{"formula": "*SiBr3CH3 → *SiBr3 + *CH3 on the Si-terminated (111) facet of C54-TiSi2", "xc": "harmonic transition-state theory on rev-vdW-DF2", "remark": "this method missed its lab check on barriers", "log10 k_fwd (s⁻¹) at 200 °C": -6.8, "log10 k_fwd (s⁻¹) at 300 °C": -3.2, "log10 k_fwd (s⁻¹) at 400 °C": -0.7, "log₁₀(k_−1/s⁻¹), reverse step, per site with θ = 1 for each reacting adsorbate, T = 300 °C": -6.7, "log10 of the reactive sticking probability at 300 °C": -16.4}
{"formula": "surface reaction CH3C(CH2)C(CH2)(CH3)O(ads) + O(ads) → CH3C(CH)C(CH2)(CH3)O(ads) + OH(ads) on Ru(0001)", "xc": "harmonic transition-state theory on rev-vdW-DF2", "remark": "this method missed its lab check on barriers", "200 °C forward rate constant per site at unit coverages, log10(k/s⁻¹)": -2.0, "300 °C forward rate constant per site at unit coverages, log10(k/s⁻¹)": 0.7, "400 °C forward rate constant per site at unit coverages, log10(k/s⁻¹)": 2.6, "log₁₀(k_−1/s⁻¹), reverse step, per site with θ = 1 for each reacting adsorbate, T = 300 °C": 3.6}
{"formula": "AlHF2(ads) → AlF2(ads) + H(ads) on the Mo(110) surface", "xc": "harmonic transition-state theory on RPBE//rev-vdW-DF2", "remark": "a bond is so stretched that an adsorbate may be little more than its pieces", "log10 k_fwd (s⁻¹) at 200 °C": 13.0, "log10 k_fwd (s⁻¹) at 300 °C": 13.1, "log10 k_fwd (s⁻¹) at 400 °C": 13.1}
{"formula": "surface reaction SiHCl3* → SiHCl2* + Cl* on the Ni-terminated δ-Ni2Si(100) surface (axes b < a < c)", "xc": "harmonic transition-state theory on rev-vdW-DF2", "remark": "this method missed its lab check on barriers; it probably has a faster way to split", "log10 k_fwd (s⁻¹) at 200 °C": 9.6, "log10 k_fwd (s⁻¹) at 300 °C": 10.1, "log10 k_fwd (s⁻¹) at 400 °C": 10.4, "log₁₀(k_−1/s⁻¹), reverse step, per site with θ = 1 for each reacting adsorbate, T = 300 °C": 4.5, "log10 of the reactive sticking probability at 300 °C": 0.0}
{"formula": "bond-breaking step that turns adsorbed CH3CN into adsorbed CH2CN plus hydrogen adatom on N/Ti-terminated TiN(100)", "xc": "harmonic transition-state theory on rev-vdW-DF2", "remark": "this method missed its lab check on barriers", "log10 k_fwd (s⁻¹) at 200 °C": 1.9, "log10 k_fwd (s⁻¹) at 300 °C": 3.6, "log10 k_fwd (s⁻¹) at 400 °C": 4.9, "log₁₀(k_−1/s⁻¹), reverse step, per site with θ = 1 for each reacting adsorbate, T = 300 °C": 4.6, "log10 of the reactive sticking probability at 300 °C": -6.1}
{"formula": "CH2CO(a) → CH2(a) + CO(a) on the rhodium (211) surface", "xc": "harmonic transition-state theory on r2SCAN+rVV10//rev-vdW-DF2", "remark": "the same calculation in rev-vdW-DF2 missed its lab check on barriers; the slab's lower magnetic state isn't used", "log10 k_fwd (s⁻¹) at 200 °C": 9.4, "log10 k_fwd (s⁻¹) at 300 °C": 10.3, "log10 k_fwd (s⁻¹) at 400 °C": 10.9, "log₁₀(k_−1/s⁻¹), reverse step, per site with θ = 1 for each reacting adsorbate, T = 300 °C": 2.9, "log10 of the reactive sticking probability at 300 °C": 0.0}
{"formula": "IrCl(ads) → Ir(ads) + Cl(ads) on mixed Al/Ir-terminated IrAl(110)", "xc": "harmonic transition-state theory on optB88-vdW//rev-vdW-DF2", "remark": "the same calculation in rev-vdW-DF2 missed its lab check on barriers", "log10 k_fwd (s⁻¹) at 200 °C": 5.7, "log10 k_fwd (s⁻¹) at 300 °C": 6.9, "log10 k_fwd (s⁻¹) at 400 °C": 7.7, "log₁₀(k_−1/s⁻¹), reverse step, per site with θ = 1 for each reacting adsorbate, T = 300 °C": 11.6}
{"formula": "CH3CH(CH3)NCHCNCH(CH3)CH3* → CH3CH(CH3)NCHC* + CH3CH(CH3)N* on Si-terminated CoSi2(111)", "xc": "harmonic transition-state theory on rev-vdW-DF2", "remark": "this method missed its lab check on barriers", "log10 k_fwd (s⁻¹) at 200 °C": 1.2, "log10 k_fwd (s⁻¹) at 300 °C": 3.2, "log10 k_fwd (s⁻¹) at 400 °C": 4.7, "log₁₀(k_−1/s⁻¹), reverse step, per site with θ = 1 for each reacting adsorbate, T = 300 °C": 6.6}